First-principles data

second intermediate (IM2) in the aqueous-phase, NH₃-promoted hydrolysis of the Si-N bond of silicon nitride modeled as the cluster Si(NH₂)₃-N(SiH₃)₂, 3 further explicit waters, etchant at 1 mol/L, associative path; at this point: adduct
functional: ωB97M-V/SMD//B3LYP-D4
Wiberg bond order (WBO) of the silicon–nitrogen bond to the leaving group: 0.65
IAO charge on the central Si atom: 1.71 e
leaving-nitrogen IAO charge: -1.33 e
Si-O WBO (newly formed bond): 0.58

(101)-oriented α-cristobalite SiO₂ with single ≡Si–OH groups at a surface concentration of 4.9 nm⁻², RuO4 adsorbed, 1.63 nm² surface unit cell
functional: HSE06-D3(BJ)//r²SCAN+rVV10
remark: not checked against measurements
molecular adsorption energy (negative if bound): -0.47 eV

amorphous form of InGaZnO₄, O atom (bonded to 1 In, 1 Ga and 1 Zn; 2.92 Å from the defect) at an O vacancy (charge 0; the missing O was bonded to 1 In and 3 Zn; nearest metals In at 1.5 Å, Zn at 2.0 Å, Zn at 2.1 Å, Zn at 2.2 Å and Ga at 3.9 Å)
functional: LAK on r²SCAN geometries
remark: such values missed their lab check; a learned potential made the glass
C_Q (e²qQ/h) of ¹⁷O: 5.48 MHz

Ca/O co-substituted wurtzite Al₀.₆₇Sc₀.₃₃N (4.17% of cation sites Ca, 4.17% of anion sites O), stress-free, Al₃₀Sc₁₆Ca₂N₄₆O₂ SQS supercell, one configuration
functional: r²SCAN+rVV10
CN_eff(N): 3.7
mean interatomic distance from N to its bonded neighbors: 1.951 Å
CN_eff(O): 3.6
mean interatomic distance from O to its bonded neighbors: 2.020 Å

rock salt GaN with compensating vacancies on 4.17% of the cation sites and compensating vacancies on 4.17% of the N sites, Ga₄₆N₄₆ periodic cell, no epitaxial constraint, relaxed lattice
functional: r²SCAN+rVV10
V per cation: 19.04 Å3

single W atom on freestanding 1H-WSe₂ monolayer with an Se divacancy formed by removing the top and bottom Se atoms of one column
functional: RPBE on r²SCAN+rVV10 geometries
remark: the same calculation in r2SCAN+rVV10 missed its lab check
maximum binding energy over all sites, relative to the free atom (positive = bound): 4.26 eV
ETS (through-sheet penetration, free atom = 0): -2.14 eV
energy at the most stable site relative to an adatom on the pristine sheet: -3.67 eV
transition-state energy for passing through the sheet, relative to an adatom on the pristine sheet: -1.55 eV

second transition state of H₃PO₄-aided water attack on the SiGe model cluster Si(GeH₃)(OH)₂-GeH₃ in aqueous solution (Si–Ge cleavage pathway), 3 further explicit waters, etchant at 1 mol/L, associative path; at this point: Si-Ge breaks and H transfer
functional: ωB97M-V/SMD//B3LYP-D4
Wiberg bond order (WBO) of the silicon–germanium bond to the leaving group: 0.36
IAO charge on the central Si atom: 1.42 e
leaving-germanium IAO charge: -0.27 e

bare Ru(0001), C atom (in C8H10ORu; bonded to H, 2 C and Ru; one of 5 alike) of reacted RuCpEt(CO)2 (split into C8H10ORu (on Ru) and CO (on Ru)), coverage 0.99 per nm²
functional: r²SCAN on r²SCAN+rVV10 geometries
remark: other products may be lower; a charge-transfer final state, so the main line may lie higher
q_Bader(C) with the core hole (hole charge included): -1.23 e
Bader electrons gained by the adsorbate upon core-hole creation (overestimates the charge transfer): 0.81

RhO(EtCp) adsorbed on Rh(211)
functional: rev-vdW-DF2
remark: a bond is so stretched that an adsorbate may be little more than its pieces
shortest Rh(adsorbate)–Rh(surface) bond length: 2.59 Å
shortest adsorbate-to-substrate C–Rh bond distance: 2.15 Å
shortest adsorbate-to-substrate O–Rh bond distance: 2.00 Å
r_max(C–C), adsorbate-internal bonds: 1.53 Å
intra-adsorbate Rh–O bond length: 1.99 Å

adlayer of TiCp on Al-terminated Al3Ti(110), 1.4 nm² surface supercell
functional: optB88-vdW//rev-vdW-DF2
remark: not checked against measurements; the program warned about an electronic state
E_f per adsorbate at 1.4 nm⁻² (average, referenced to Ti(s), CH₄(g) and H₂(g)): 3.90 eV
E_f per adsorbate at 4.3 nm⁻² (average, referenced to Ti(s), CH₄(g) and H₂(g)): 4.29 eV

Ta at the Σ5 symmetric tilt grain boundary on the (210) plane with [001] tilt axis in fcc Cu, A = 0.86 nm² per solute
functional: r2SCAN meta-GGA
remark: not checked against measurements
E(solute at its as-cleaved free-surface site) − E(solute on a substitutional site in bulk Cu): 1.10 eV

o-Hf₀.₅Zr₀.₅O₂(100) on a-SiO₂, interstitial H (charge -1; 0.4 Å into the amorphous SiO2 from the interface; nearest its centre are H at 0.0 Å, Si at 1.6 Å and Zr at 2.1 Å) in a stack
functional: PBEsol on HSE06 geometries
remark: atoms' shifts narrowly missed their lab check; one small model of the interface; the alloy is an ordered stand-in
O 1s ΔBE due to the defect (initial state, single atom, r = 2.8 Å from the defect centre): -0.30 eV
Hf 4f ΔBE due to the defect (initial state, single atom, r = 2.9 Å from the defect centre): -0.18 eV
O 1s ΔBE due to the defect (initial state, single atom, r = 3.2 Å from the defect centre): -0.17 eV
initial-state ΔBE(O 1s) due to the defect (single atom, lower ΔBE of 2 site types 3.3 Å from defect center): -0.76 eV
defect-induced O 1s core-level binding energy shift (initial-state approximation, single atom at 3.3 Å from the defect centre, higher-valued of 2 groups there): -0.30 eV
initial-state ΔBE(Si 2p) due to the defect (single atom, lower ΔBE of 2 site types 3.6 Å from defect center): -0.47 eV

one adsorbed Cu atom on an Al(111) substrate
functional: transition-state theory on PBEsol with r²SCAN+rVV10's prefactor
remark: the same calculation in r2SCAN+rVV10 missed its lab check on barriers; the prefactor is assumed, and may be tenfold off
adatom-surface atom exchange rate per path at 25 °C: 40000 s⁻¹
adatom-surface atom exchange rate per path at 100 °C: 1.5e+06 s⁻¹
adatom-surface atom exchange rate per path at 250 °C: 9e+07 s⁻¹
adatom-surface atom exchange rate per path at 400 °C: 8.8e+08 s⁻¹

Ge(100) (2×1) dimer surface, one OH and one H per dimer, OH on the same-side atom of successive dimers, reaction O-H* + AlCl3 → O-AlCl2* + HCl (first ligand exchange), surface cell area 1.28 nm²
functional: RPBE//r²SCAN+rVV10
remark: r2SCAN+rVV10 missed its lab check on barriers
activation barrier relative to the adsorbed state: 1.03 eV
TS energy vs. separated reactants: -0.07 eV
reverse barrier height with respect to an intermediate: 0.13 eV
energetic span of the reaction path, desorption included (largest rise from any state to a later one): 1.03 eV

the aqueous cleavage of the Si-N bond of Si(NHSiH3)(NH2)2-NHSiH3 (a cluster model of silicon nitride) by water (helped by H3PO4), 3 further explicit waters, etchant at 1 mol/L, associative path
functional: LC-ωPBE-D3(BJ)/SMD//B3LYP-D4
remark: this method missed its lab check
free energy of the adduct INT4 relative to the isolated reactants at 25 °C: -27.2 kJ mol⁻¹
ΔG for forming the fifth intermediate, an adduct, from the separate reactants at 25 °C: -35.5 kJ mol⁻¹
Gibbs free energy of TS6 (Si-N bond cleavage) relative to the separated reactants at 25 °C: -21.9 kJ mol⁻¹
free energy of the product complex with respect to the isolated reactants at 25 °C: -85.4 kJ mol⁻¹

amorphous indium gallium zinc oxide with an atomic ratio of In:Ga:Zn = 1:3:6, O atom (bonded to 1 In, 1 Ga and 2 Zn at 1.87 to 2.22 Å), quenched sample no. 4, free of defects
functional: r²SCAN with semicore states
remark: such values missed their lab check; a learned potential made the glass
C_Q (e²qQ/h) of ¹⁷O: 2.15 MHz